DFT results

At the r2SCAN meta-GGA level, B33 HfNi in Cmcm shows a density of 12.32 g/cm³, a cohesive energy of 6.01 eV/atom and a states at Fermi level of 0.561 per eV per atom. According to r2SCAN meta-GGA, ZrSr2GeO6 in P4/mbm, No. 127 has a density of 5.80 g/cm³, an energy above competing phases of 46 meV/atom and a cohesive energy of 6.03 eV/atom. According to r2SCAN+D4, antimony orthophosphate in I41, No. 80 has a density of 4.98 g/cm³ and an energy above competing phases of 107 meV/atom. Measurements on SbPO4 (P21/m) find a density of 4.45 g/cm³ (X-ray density). At the r2SCAN+rVV10 level, Bi4Th3O8S4 in I4/mmm shows a density of 8.52 g/cm³, an energy above competing phases of 13 meV/atom and a cohesive energy of 5.80 eV/atom. At the r2SCAN meta-GGA level, Cu4Pt5Sb in P-1, No. 2 shows a density of 15.43 g/cm³, an energy above competing phases of 85 meV/atom, a cohesive energy of 4.79 eV/atom and a states at Fermi level of 0.54 per eV per atom. At the DFT (PBE) level, CoSb2O6 in P42/mnm shows a density of 6.26 g/cm³, an energy above competing phases of -15 meV/atom, a cohesive energy of 4.45 eV/atom and a states at Fermi level of 0.18 per eV per atom. At the r2SCAN+rVV10 level, OsCs2O4Cl2 in C2, No. 5 shows a density of 4.07 g/cm³, an energy above competing phases of 47 meV/atom and a cohesive energy of 4.25 eV/atom. At the r2SCAN meta-GGA level, MoLa2O6 in R-3, No. 148 shows a density of 6.10 g/cm³, an energy above competing phases of 158 meV/atom and a cohesive energy of 6.41 eV/atom. According to r2SCAN meta-GGA, Mn2CrK3P3 in Cmme, No. 67 has a density of 3.01 g/cm³, a cohesive energy of 3.12 eV/atom and a states at Fermi level of 0.169 per eV per atom. According to r2SCAN meta-GGA, NbNaS2 in P63/mmc, No. 194 has a density of 4.18 g/cm³, an energy above competing phases of -53 meV/atom and a cohesive energy of 4.79 eV/atom. At the r2SCAN meta-GGA level, Ni4Li3Ge2 in P-3m1, No. 164 shows a density of 6.50 g/cm³, an energy above competing phases of 26 meV/atom, a cohesive energy of 3.74 eV/atom and a states at Fermi level of 0.40 per eV per atom. According to DFT (PBE), Al2Ir3Ce in P6/mmm, No. 191 has a density of 12.25 g/cm³, an energy above competing phases of 67 meV/atom, a cohesive energy of 6.35 eV/atom and a states at Fermi level of 1.07 per eV per atom. According to r2SCAN meta-GGA, V2Cr3TlS8 in Cm, No. 8 has a density of 4.59 g/cm³, an energy above competing phases of 0 meV/atom and a cohesive energy of 4.33 eV/atom. At the PBE+D3 level, MgBaP2Se6 in P312, No. 149 shows a density of 4.04 g/cm³. At the r2SCAN meta-GGA level, CuGdKI5 in C2/c, No. 15 shows a density of 4.45 g/cm³, an energy above competing phases of 39 meV/atom and a cohesive energy of 3.13 eV/atom. According to r2SCAN+rVV10, CuMgScS3 in R3m has a density of 3.53 g/cm³, an energy above competing phases of 37 meV/atom, a cohesive energy of 4.76 eV/atom and a states at Fermi level of 0.10 per eV per atom.